First-principles data

a free-standing (001) film of 6 cation layers cut from monoclinic (P21/c) ZrO2 (2×1 cell, bare, doped with 1 Nb for Zr and 1 N for O per 54 Å² cell, dopants in the middle layers) was studied in r2SCAN+rVV10 (remark: not checked against measurements), where its Nb doping energy relative to monoclinic NbON as reactant and monoclinic ZrO₂ as product equals 0.544 eV per Nb and its unsigned change in vacuum-level step relative to the undoped film equals 0.17 eV.
Ge dissolved in W₂C in P-31m, #162 (chemical potentials bounded by the elemental phases or spontaneous vacancy formation, competing compounds not considered) was studied in optB86b-vdW on r2SCAN geometries (remark: not checked against measurements), where its equilibrium activation energy for diffusion by the interstitial mechanism, relative to its most stable site (W-rich limit) equals 2.93 eV and its equilibrium activation energy for diffusion by the interstitial mechanism, relative to its most stable site (C-rich limit) equals 3.01 eV.
Within HSE06, N on Se's site beside N on Se's site across the layer in free-standing monolayer 2H-MoSe2 (remark: a lower bound, as the guest's own compounds aren't counted; not checked against measurements) is found to have an E_form of the neutral defect, Mo-rich, N reference: N₂ gas of 0.92 eV and an E_form of the neutral defect, Se-rich, N reference: N₂ gas of 3.23 eV.
Within RPBE on r2SCAN geometries, amorphous Ru₅₀Zr₅₀ with one Zr atom replaced by Zn (mean across local environments, one per site) (remark: not checked against measurements; a learned potential made the glass; only 1 site gave a value; sites were chosen for an easy hop of the host's atom) is found to have a defect-pair binding energy with a neighbouring V_Zr (positive: attractive, negative: repulsive) of -0.02 eV and a vacancy-mediated migration barrier into an adjacent Zr vacancy of 0.24 eV.
Within PBEsol, the band of the N-H stretch of hydrogen-bonded NH bonded to C and Si (one mode per cell) at the reacting site before the step O-H* + O-SiH2(NHtBu)* → (O)2SiH2* + tBuNH2 (earlier: SiH2(NHtBu)2 binds at O-H and loses NHtBu as tBuNH2) on amorphous InGaZnO₄ with 6.9 OH/nm² (cell area 1.2 nm²) (remark: not checked against measurements; one small patch, and a learned potential made the glass; rough, from few k-points) is found to have a total in-plane IR intensity per cell (both components added) of 39 km/mol.
Within r²SCAN, Li_i at the P-terminated core of the 30° Shockley partial in GaP in F-43m, #216 (Burgers vector 1/6⟨112⟩, line along ⟨110⟩, glide plane (111), core structure: glide set, with its core atoms paired along the line, one defect per 15.4 Å of line) (remark: not checked against measurements; includes the potential of a charged line, which depends on the cell) is found to have an ε(+1/-1) − E_VBM,bulk at the core of 0.41 eV.
Rh(CH3C(O)CHC(CH2)O)(acac) adsorbed on Rh(100) (acac: acetylacetonate) was studied in RPBE//rev-vdW-DF2 (remark: the same calculation in rev-vdW-DF2 missed its lab check), where its formation energy ΔE_f with respect to solid rhodium and gaseous CH₄, H₂O and H₂ equals 13.55 eV.
Within r²SCAN, an O atom (bonded to 3 Ga; 3.71 Å from the defect) at interstitial H (charge -1; as H on metal; nearest metals Ga at 1.7 Å, Ga at 1.8 Å, Zn at 2.7 Å, Zn at 3.0 Å and Ga at 3.1 Å) in amorphous ternary oxide containing gallium and zinc in a mole ratio of 2 to 1 (remark: not checked against measurements; a learned potential made the glass; usually not the lowest form at this charge; without the cell's charged background, about 0.2 eV higher per unit of positive charge; with the core hole its sign may differ) is found to have an initial-state oxygen 1s core-electron binding energy minus its mean value in the film without defects of -0.11 eV and an initial-state oxygen 1s core-electron binding energy minus that of the same atom without the defect of -0.20 eV.
Within TASK, interstitial O near SiO₂ on Si-strained Si₀.₇₅Ge₀.₂₅(110) (0.3 Å from interface 1 inside Si₀.₇₅Ge₀.₂₅, charge-dependent bonding: 2 Si at 0, 2 Si at -2) (remark: one site in one model; shallow levels aren't counted) is found to have a lowest-energy charge state over the entire Si₀.₇₅Ge₀.₂₅ bandgap of 0.00 e.
Within r2SCAN+rVV10, the etch step (*O)Si(OH)3 + H2O(g) → *OH + Si(OH)4(g) (H2O breaking the last Si-O back bond; once the site has reacted with 2 H2O) on amorphous Si2N2O with 1.7 NH2, 3.4 OH and 3.4 NH per nm² (at the Si that starts bonded to O at 1.62, O at 1.63, O at 1.63 and O at 1.68 Å, whose 1.68 Å bond breaks, 1.18 nm² cell) (remark: its edge-sharing tetrahedra may be unusually reactive; one patch of a glass that a learned potential made; one site of one small amorphous model; the product has a lower form; the surface is metastable, as it has a lower form) is found to have a highest occupied energy level of the slab relative to vacuum after the reaction step and removal of any gaseous product of -5.15 eV, a bottom of the slab's unoccupied states relative to vacuum at the end of the step, with any evolved gas removed of -0.78 eV and a shift in the out-of-plane dipole per cell relative to the pre-step surface (positive toward vacuum, after reaction and loss of any volatile product) of 0.21 e Å.
Within r²SCAN, an O atom (bonded to 2 Ga and 1 Zn; to 2 Ga and 2 Zn without the defect; 2.36 Å from the defect) at an O vacancy (charge 0; the missing O was bonded to 1 In and 2 Ga; nearest metals In at 1.3 Å, Ga at 1.8 Å, Ga at 2.4 Å, In at 3.3 Å and Zn at 3.5 Å) in non-crystalline In–Ga–Zn oxide with [In]:[Ga]:[Zn] = 2:3:1 (remark: not checked against measurements; a learned potential made the glass; with the core hole its sign may differ) is found to have an initial-state oxygen 1s core-electron binding energy minus its mean value in the film without defects of -0.07 eV and an initial-state oxygen 1s core-electron binding energy minus that of the same atom without the defect of 0.19 eV.
Within HISS, Co on Zn's site in zinc-blende ZnS in F-43m (net spin 3 μB at charge 0 and 2 μB at charge -1) is found to have a ΔQ (0/-1) of 1.91 amu^½ Å and a largest single-atom relaxation between charge states 0 and -1 of 0.13 Å.
An O vacancy paired with Sc substituting for Hf in HfZrO₄ in Pc, #7 (polar orthorhombic phase, Hf and Zr in alternate (001) planes, charge 0, spin 1/2, on the O site with 2 Hf and 1 Zr at a mean 2.11 Å, about C1 symmetry, nucleus: Zr with 7 O at 2.04 to 2.28 Å, 3.54 Å from the atom with the most spin) was studied in HSE06 (remark: the isotropic part is numerically unsure by about 3 MHz; the isotropic part lacks core polarization), where its a_iso(⁹¹Zr) equals -11.6 MHz.
Within PBEsol, the band of the Si-O stretch of OH bonded to Si (3 modes per cell) at the reacting site after the step Si-O-H* + HfCl4 → Si-O-HfCl3* + HCl (earlier: SiCl4 binds at O-H and loses Cl as HCl, then H2O replaces the grafted group's Cl with OH, releasing HCl (three times)) on α-cristobalite SiO2(101) with 4.9 single silanols per nm² (1.6 nm² cell) (remark: not checked against measurements; the product may have lower forms; rough, from few k-points) is found to have a total in-plane IR intensity per cell (both components added) of 360 km/mol.
The H interstitial paired with N substituting for As in GaAs (charge 0, spin 1/2, about C3v symmetry, nucleus: As with 4 Ga at 2.45 to 2.46 Å, 10.3 Å from the atom with the most spin, mean of 3 alike) was studied in HSE06 (remark: the isotropic part lacks core polarization; in a test radical the isotropic part was over 25% off the all-electron value), where its ⁷⁵As A-tensor principal value closest to zero equals 6.04 MHz, its intermediate-magnitude principal value of the ⁷⁵As hyperfine tensor equals 6.28 MHz and its principal HFCC A(⁷⁵As), greatest in magnitude equals 6.85 MHz.
An In atom (bonded to 6 O; to 5 O without the defect; 2.97 Å from the defect) at an O vacancy (charge +2; the missing O was bonded to 3 In; nearest metals In at 2.1 Å, In at 2.3 Å, In at 2.4 Å, In at 3.0 Å and In at 3.2 Å) in non-crystalline In–Ga–Zn oxide with [In]:[Ga]:[Zn] = 5:1:6 was studied in LAK on r2SCAN geometries (remark: such values missed their lab check, which had only other elements; a learned potential made the glass), where its ¹¹⁵In quadrupole coupling C_Q (eQV_zz/h) equals -326 MHz.
Within binary-encounter-Bethe (BEB) theory on Hartree-Fock orbitals with an ωB97M-V threshold, gaseous ZrCl3(NiPr2) (name: trichloro(diisopropylamido)zirconium) (remark: not checked against measurements) is found to have a total ionization cross section at an incident electron energy of 70 eV of 29.5 Å², a total ionization cross section at an incident electron energy of 100 eV of 28.8 Å², a total ionization cross section at an incident electron energy of 200 eV of 22.9 Å², a total ionization cross section at an incident electron energy of 500 eV of 13.4 Å² and a total ionization cross section at an incident electron energy of 1000 eV of 8.11 Å².
Within TASK on r2SCAN+rVV10 geometries, 2H-WSe₂ (space group P63/mmc) doped with 2.0×10²¹ cm⁻³ vanadium occupying 12.5% of the tungsten sites (neutral dopants periodically arranged in the layered bulk, cell fixed to the undoped r2SCAN+rVV10 one, spin-orbit interaction omitted) (remark: not checked against measurements) is found to have a majority-spin V d level centre in the valence band, measured from the valence-band maximum of -0.94 eV, a bottom of the majority-spin V d level in the valence band (above the valence band edge) of -1.24 eV, an upper edge of the majority-spin V d band in the valence band, relative to the VBM of -0.35 eV, a filling of the valence-band majority-spin V d level of 99 % and a share on V of the majority-spin V d level in the valence band of 34 %.
Within r²SCAN, an O atom (bonded to 1 In and 2 Ga; 3.38 Å from the defect) at an O vacancy (charge 0; the missing O was bonded to 3 In and 1 Ga; nearest metals Ga at 1.6 Å, In at 1.8 Å, In at 2.6 Å, In at 2.7 Å and Ga at 3.2 Å) in amorphous In-Ga-Zn oxide (In:Ga:Zn = 1:4:1) (remark: not checked against measurements; a learned potential made the glass; with the core hole its sign may differ) is found to have an initial-state oxygen 1s core-electron binding energy minus its mean value in the film without defects of 0.16 eV and an initial-state oxygen 1s core-electron binding energy minus that of the same atom without the defect of -0.06 eV.
Within PBEsol ΔSCF on r2SCAN geometries, B on N's site next to Be on B's site in h-BN in P63/mmc (at the measured lattice, charge +3, atom: B with 3 N at 1.50 to 1.54 Å and 1 Be at 2.00 Å, part of the defect) (remark: such values missed their lab check, which had only other elements; less sure, as charge may have moved towards the hole) is found to have a B 1s core-level shift relative to the perfect crystal of 4.51 eV.
Te substituting for O in bixbyite In₂O₃ (spin-polarized, total moment 0 μB at charge state +6 and 1 μB at charge state +5, not the lowest-energy structure but a metastable one at charge state +6) was studied in HISS (remark: it has rearranged away from the named sites; a lower state was found; one charge is never the lowest (negative U); an unsure charge correction; one vibration describes it poorly; the host also self-traps holes; from an extrapolated curve; such barriers missed their lab check, and real ones can be far lower), where its ΔE_b for h⁺ capture (Marcus), initial charge state +5 equals 0.00 eV.
S on Si's site next to Zn on Si's site in diamond cubic Si in Fd-3m (net spin 1 μB at charge +1 and 0 μB at charge 0) was studied in HISS (remark: from an extrapolated curve; such barriers missed their lab check, and real ones can be far lower), where its classical electron trapping barrier from configuration-coordinate potential energy curves, defect charge +1 before capture equals 1.31 eV.
the aqueous cleavage of the Si-N bond of Si(OSi(OH)3)(OH)2-NHSiH3 (a cluster model of nitride with silica on it) by H2F3⁻ (3 further explicit waters, etchant at 1 mol/L, associative path) was studied in ωB97M-V/C-PCM//B3LYP-D4 (remark: this method missed its lab check), where its Gibbs free energy of association of the separated reactants into the reactant complex at 25 °C equals 17.9 kJ mol⁻¹, its Gibbs energy of activation Δ‡G for TS1 measured from the isolated reactants (formation of the Si-F bond, 25 °C) equals 40.6 kJ mol⁻¹, its ΔG(separated reactants → intermediate adduct) at 25 °C equals -23.3 kJ mol⁻¹, its free energy of the second transition state (Si–N bond breaking) relative to the isolated reactants at 25 °C equals -13.7 kJ mol⁻¹ and its ΔG(separated reactants → product complex) at 25 °C equals -51.4 kJ mol⁻¹.
heavily magnesium-doped 3C-SiC (F-43m, doping concentration 1.5×10²¹ cm⁻³, 3.12% C-site substitution) (neutral dopants in a periodic supercell, lattice constants fixed at the undoped r2SCAN values, 3m site symmetry, without SOC) was studied in TASK on r2SCAN geometries (remark: not checked against measurements; another form is close in energy, and other methods may prefer it; other states lie between the host-like edges), where its calculated shift in bandgap energy from the undoped to the doped crystal (host-like band edges) equals 0.205 eV.